DFT-PBEsol gives ScTi3Co6Ni2 (R3m) a ΔH_f of -0.35 eV atom⁻¹.